Task: estimate the r2SCAN shifted to the HSE06 gap result for Li2CePrO2Te2 in P4mm.
Answer: refractive index in the long-wavelength limit 2.22, high-frequency relative permittivity 4.91, refractive index at a wavelength of 589 nm 2.29, optical birefringence (λ → ∞) 0.071, birefringence value (Δn) at λ = 589 nm 0.084 and νd 22

Task: estimate the r2SCAN+U shifted to the HSE06 gap result for AgCo3(HPO4)2(PO4) in C2/c.
Answer: refractive index in the long-wavelength limit 1.75, high-frequency relative permittivity 3.05, refractive index at a wavelength of 589 nm 1.77, optical birefringence (λ → ∞) 0.044, birefringence value (Δn) at λ = 589 nm 0.046 and νd 57

Q: What does r2SCAN shifted to the HSE06 gap give for RuAlSr2O6 in No. 166?
A: The refractive index in the long-wavelength limit is 2.25, the high-frequency relative permittivity is 5.08, the refractive index at a wavelength of 589 nm is 2.45, the optical birefringence (λ → ∞) is 0.122, the birefringence value (Δn) at λ = 589 nm is 0.209 and the direct optical absorption onset E_onset at 1 μm⁻¹ is 2.74 eV.

Task: estimate the r2SCAN+rVV10 shifted to the HSE06 gap result for CdAgRb2Br5 in No. 36.
Answer: refractive index in the long-wavelength limit 1.84, high-frequency relative permittivity 3.37, refractive index at a wavelength of 589 nm 1.88, optical birefringence (λ → ∞) 0.014, birefringence value (Δn) at λ = 589 nm 0.016 and νd 26

Q: What does r2SCAN+rVV10 shifted to the HSE06 gap give for C26H32Cd2N6O12 in No. 2?
A: The refractive index in the long-wavelength limit is 1.72, the high-frequency relative permittivity is 2.97, the refractive index at a wavelength of 589 nm is 1.76, the optical birefringence (λ → ∞) is 0.290, the birefringence value (Δn) at λ = 589 nm is 0.324 and the νd is 27.

Q: What does r2SCAN+U+rVV10 shifted to the HSE06 gap give for CoKRbBr4 in No. 11?
A: The refractive index in the long-wavelength limit is 1.71, the high-frequency relative permittivity is 2.91, the refractive index at a wavelength of 589 nm is 1.74, the optical birefringence (λ → ∞) is 0.009, the birefringence value (Δn) at λ = 589 nm is 0.007 and the νd is 32.

Q: What does r2SCAN shifted to the HSE06 gap give for CuSbOSe in No. 39?
A: The refractive index in the long-wavelength limit is 3.11, the high-frequency relative permittivity is 9.70, the refractive index at a wavelength of 589 nm is 3.73, the optical birefringence (λ → ∞) is 0.187, the birefringence value (Δn) at λ = 589 nm is 0.385 and the direct optical absorption onset E_onset at 1 μm⁻¹ is 1.92 eV.

Q: What does r2SCAN+rVV10 shifted to the HSE06 gap give for Ra2TeSe in No. 166?
A: The refractive index in the long-wavelength limit is 2.23, the high-frequency relative permittivity is 4.99, the refractive index at a wavelength of 589 nm is 2.39, the optical birefringence (λ → ∞) is 0.007, the birefringence value (Δn) at λ = 589 nm is 0.004 and the νd is 8.9.

Task: estimate the r2SCAN+U shifted to the HSE06 gap result for TiCoSr4O8 in No. 65.
Answer: refractive index in the long-wavelength limit 2.21, high-frequency relative permittivity 4.90, refractive index at a wavelength of 589 nm 2.38, optical birefringence (λ → ∞) 0.037, birefringence value (Δn) at λ = 589 nm 0.027 and direct optical absorption onset E_onset at 1 μm⁻¹ 2.83 eV

Task: estimate the r2SCAN+rVV10 shifted to the HSE06 gap result for ZnCuCl4 in No. 2.
Answer: refractive index in the long-wavelength limit 1.91, high-frequency relative permittivity 3.66, refractive index at a wavelength of 589 nm 1.98, optical birefringence (λ → ∞) 0.252, birefringence value (Δn) at λ = 589 nm 0.325 and νd 15

Task: estimate the r2SCAN shifted to the HSE06 gap result for CsRe(PO4)2 in P-3.
Answer: refractive index in the long-wavelength limit 1.87, high-frequency relative permittivity 3.51, refractive index at a wavelength of 589 nm 1.58, optical birefringence (λ → ∞) 0.104, birefringence value (Δn) at λ = 589 nm 1.121 and direct optical absorption onset E_onset at 1 μm⁻¹ 1.75 eV

Q: What does r2SCAN+rVV10 shifted to the HSE06 gap give for Ba2NpCl8 in C2/m?
A: The refractive index in the long-wavelength limit is 1.90, the high-frequency relative permittivity is 3.63, the refractive index at a wavelength of 589 nm is 1.97, the optical birefringence (λ → ∞) is 0.033, the birefringence value (Δn) at λ = 589 nm is 0.052 and the νd is 15.